Calculated properties

With r2SCAN meta-GGA, we obtain for CaZnO2 [R3m] (R3m order with 38% unlike pairs) a configurational energy relative to the ordered R-3m structure containing 25% unlike pairs of -4.948 meV atom⁻¹.